At the DFT (r2SCAN) level, tetragonal SrPdZn6 (#123) shows a zz component of the Sr electric-field-gradient tensor in its principal axis system of 1.86 ×10²¹ V/m², a Sr-site field-gradient asymmetry parameter of 0.00, a magnitude of the Sr quadrupole coupling constant of 13.7 MHz, a frequency of the uppermost Sr NQR line of 2.29 MHz, a zz component of the Pd electric-field-gradient tensor in its principal axis system of 1.41 ×10²¹ V/m² and a Pd-site field-gradient asymmetry parameter of 0.00. According to DFT (r2SCAN), monoclinic Li3La2NpS6 (#12) has an electron DOS mass mde of 1.3 mₑ, an electron effective density of states (Nc) at room temperature of 3.9e+19 per cm³, a splitting between the lowest CB and the next like-spin CB of 0.33 eV, an effective hole mass of 16 mₑ, a hole DOS effective mass of 9.3 mₑ and a valence-band effective DOS at room temperature of 7.1e+20 per cm³. At the DFT (r2SCAN) level, tetragonal SrRhAs (#109) shows an unscreened plasma frequency of 2.88 eV, an rms band velocity at the Fermi level of 3.49 ×10⁵ m/s, a ρ0 × λ of 25.4 ×10⁻¹⁶ Ω m², a minimum plasma frequency of 2.81 eV, a plasma frequency along the direction where it is highest of 3.01 eV and an electrical resistivity times electron mean free path (ρ·λ) for transport along the best axis of 21.7 ×10⁻¹⁶ Ω m². At the r2SCAN+U level, orthorhombic TlZnMoF6 (#74) shows a theoretical direct gap Eg^dir of 3.33 eV and a theoretical E_gap with SO coupling of 2.93 eV. According to r2SCAN+U, tetragonal Cs2PuBr4 (#139) has a volume magnetization μ0M of 0.22 T. According to DFT (r2SCAN), monoclinic SrLaMnN4 (#11) has a 2p orbital population per N atom (occupied states) of 4.0 and an occupied N 2p band center relative to the valence band maximum of -2.11 eV. According to hybrid DFT (HSE06), monoclinic K2GeO2S (#12) has a theoretical band gap Eg of 4.3 eV. At the DFT (r2SCAN) level, monoclinic NdCrOS2 (#12) shows a hole effective mass along the b axis of 0.24 mₑ, a m* of holes at 3° from the normal to (100) of 0.34 mₑ and an effective hole mass along a direction tilted 3° from the c axis of 4.9 mₑ. According to r2SCAN+U, orthorhombic KAc2UO6 (#58) has a theoretical direct gap Eg^dir of 2.48 eV and a theoretical E_gap with SO coupling of 2.34 eV. According to hybrid DFT (HSE06), monoclinic YBi2S4Cl (#12) has a theoretical direct gap Eg^dir of 2.75 eV, a theoretical E_gap with SO coupling of 1.97 eV and a theoretical spin-orbit-corrected direct band-gap energy of 2.26 eV. According to DFT (r2SCAN), the Mössbauer hyperfine parameters of 99Ru in orthorhombic MnFeRu2 (#44) has a ⟨δ⟩ relative to Ru metal of -0.01 mm/s. At the DFT (r2SCAN) level, Ru2ZrSn (P4/mmm) shows an ε2^inter(0.5 eV) of 45, an ε2^inter(0.75 eV) of 25, an ε2^inter(1 eV) of 19, an ε2^inter(1.25 eV) of 19, an ε2^inter(1.5 eV) of 20 and an ε2^inter(2 eV) of 19. According to hybrid DFT (HSE06), C6H6Br2Cl2CuN4 (C2/c) has a theoretical band gap Eg of 2.7 eV. At the r2SCAN+rVV10 level, C8H14O5 (P21) shows a shortest H–O bond length of 0.97 Å, a shortest C–H bond length of 1.08 Å and a shortest C–O bond length of 1.39 Å. According to r2SCAN with spin–orbit coupling, orthorhombic Cu2SiO3 (#44) has a VB spin splitting of 5 meV, a coefficient α of the SOC-induced valence-band spin splitting of 0.06 eV Å, a spin-orbit-induced spin splitting in the conduction band of 0.00 meV and a conduction-band spin-splitting coefficient α of 0.06 eV Å. At the DFT (r2SCAN) level, Sr4MgZn (P4/mmm) (remark: metallic, and in good metals electrons carry most of the heat) shows a ratio of bulk to shear moduli (K/G) of 1.44, a longitudinal sound velocity of 3.34 km/s, a transverse acoustic velocity of 2.01 km/s, an average sound velocity of 2.22 km/s, a Debye temperature TD of 193 K and a theoretical minimum κL of 0.35 W/(m K).